Simulation summary

With r2SCAN+rVV10, we obtain for thorium iridium antimonide (ThIrSb) [No. 216] a gap slope with pressure of 38.8 meV/GPa, a computed gap slope with log volume of -5.17 eV, a computed least direct gap slope with log volume of -6.43 eV and a hydrostatic bulk modulus of 133 GPa.
Calculations on MgTeO3 (magnesium tellurite) [No. 62] with DFT-r2SCAN yield a gap slope with pressure of -7.0 meV/GPa, a computed gap slope with log volume of 0.66 eV, a computed least direct gap slope with log volume of 0.96 eV and a hydrostatic bulk modulus of 93.4 GPa.
With r2SCAN+rVV10, we obtain for C20H10Cl2N2O2 [P-1] a gap slope with pressure of -37.2 meV/GPa, a computed gap slope with log volume of 0.60 eV, a computed least direct gap slope with log volume of 0.13 eV and a hydrostatic bulk modulus of 16.2 GPa.
With DFT-r2SCAN, we obtain for rubidium sodium rhodium fluoride (Rb2NaRhF6) [No. 225] a gap slope with pressure of 25.0 meV/GPa, a computed gap slope with log volume of -1.22 eV, a computed least direct gap slope with log volume of -1.22 eV and a hydrostatic bulk modulus of 49.1 GPa.